Simulation summary

gas-phase dissociative electron attachment e⁻ + SiMe3Br → SiMe2Br + CH3⁻; ωB97M-V//ωB97X-D3(BJ) (remark: not checked against measurements); thermochemical reaction threshold ΔE(0 K) 3.95 eV
the gas-phase dissociative electron attachment e⁻ + SiF2(NH2)2 → SiF(NH2)2⁻ + F; ωB97M-V//ωB97X-D3(BJ) (remark: not checked against measurements); thermochemical reaction threshold ΔE(0 K) 5.87 eV
gas-phase negative ion formation via e⁻ + VOCl → VCl + O⁻; r2SCAN-D4//ωB97X-D3(BJ) (remark: not checked against measurements); thermochemical reaction threshold ΔE(0 K) 4.97 eV
gas-phase dissociative electron attachment e⁻ + CH2tBu → tBu + CH2⁻, parent molecule: neopentyl radical; ωB97M-V//ωB97X-D3(BJ) (remark: not checked against measurements); thermochemical reaction threshold ΔE(0 K) 3.37 eV
gas-phase ion-pair formation e⁻ + Mo(EtCp)(NO) → Mo(EtCp)⁺ (rearranged) + NO⁻ + e⁻; r2SCAN-D4//ωB97X-D3(BJ) (remark: not checked against measurements; a ground state's spin is unsure); thermochemical reaction threshold ΔE(0 K) 9.24 eV
S⁻ formation from gaseous WSF$_{3}$ by electron-induced ion-pair dissociation, leaving WF$_{3}$⁺; PBE0-D3(BJ)//ωB97X-D3(BJ) (remark: not checked against measurements; a ground state's spin is unsure); thermochemical reaction threshold ΔE(0 K) 11.36 eV
dissociative electron attachment to gas-phase PbOF$_{2}$ yielding PbOF⁻ + F; CCSD(T)//ωB97X-D3(BJ) (remark: not checked against measurements); thermochemical reaction threshold ΔE(0 K) -0.65 eV
Cl⁻ formation from gaseous ZrFCl by electron-induced ion-pair dissociation, leaving ZrF⁺; r2SCAN-D4//ωB97X-D3(BJ) (remark: not checked against measurements); thermochemical reaction threshold ΔE(0 K) 8.43 eV
the gas-phase dissociative electron attachment e⁻ + ZnClI → ZnCl + I⁻; CCSD(T)//ωB97X-D3(BJ) (remark: not checked against measurements); thermochemical reaction threshold ΔE(0 K) 0.36 eV
gas-phase dissociative electron attachment e⁻ + IrCp(OH2) → Ir(OH2)⁻ (as loosely held pieces) + Cp; B2GP-PLYP-D3(BJ)//ωB97X-D3(BJ) (remark: not checked against measurements; a ground state's spin is unsure); thermochemical reaction threshold ΔE(0 K) 1.94 eV
gas-phase dissociative electron attachment e⁻ + Htfac → CF3C(OH)CHCO⁻ (rearranged) + CH3, parent molecule: trifluoroacetylacetone (enol); PBE0-D3(BJ)//ωB97X-D3(BJ) (remark: not checked against measurements); thermochemical reaction threshold ΔE(0 K) 0.33 eV
gas-phase dissociative electron attachment e⁻ + Al(OMe)3 → Al(OMe)2 + OCH3⁻; CCSD(T)//ωB97X-D3(BJ) (remark: not checked against measurements); thermochemical reaction threshold ΔE(0 K) 3.43 eV